Computed values

Crystal  Symmetry  Method  Bulk modulus K [GPa]
Ag3Sb3O6(PO4)2  No. 14  DFT-r2SCAN  116
ordered CaSe0.2S0.8  No. 12  DFT-r2SCAN  59
Cr3Ti3Nb2O16  No. 1  r²SCAN+U  121
Nb15Ru  No. 221  DFT-r2SCAN  183
Hf3N2  No. 167  DFT-r2SCAN  224
SrFeRhSi2  No. 119  DFT-r2SCAN  78
Ba2FeS3  Pnma  r²SCAN+rVV10  50
RhPd4  No. 166  DFT-r2SCAN  190